First-principles data

NiW2O6 in P42/mnm by r2SCAN+U => formation energy from the elements -1.9 eV per atom
Cs2TiS3 in Cmcm by HSE => theoretical minimum vertical gap between the valence and conduction bands 2.23 eV, theoretical band gap with SOC 2.23 eV